{"formula": "H-terminated Si(100)-(2×1) (one H per dimer atom)", "case": "band of the antisymmetric C-H stretch of CH3 bonded to N (the higher in wavenumber of 2 such; 3 modes per cell) at the reacting site after the step Si-H* + HfCp(NMe2)3 → Si-Hf(C5H5)(NMe2)2* + HNMe2, A_cell = 1.2 nm²", "xc": "r²SCAN+rVV10", "remark": "the product may have lower forms", "harmonic vibrational frequency (intensity-weighted average) [cm^-1]": 3079, "Morse-corrected vibrational frequency [cm^-1]": 2945, "harmonic vibrational frequency upon H-to-D isotopic substitution [cm^-1]": 2278}
{"formula": "amorphous SiO2 with a surface OH density of 4.1 nm⁻²", "case": "band of the bend of OH bonded to Si (mixed with the Si-O stretch of OH bonded to Si; motion of the slab's own bonds; the lower in wavenumber of 2 such; one mode per cell) at the reacting site before the step O-H* + SiHCl3 → O-SiHCl2* + HCl, A_cell = 1.5 nm²", "xc": "rev-vdW-DF2", "remark": "such values missed their lab check in r2SCAN+rVV10; one small patch, and a learned potential made the glass; less sure, as it couples to atoms that were held", "wave number (harmonic) [cm^-1]": 817}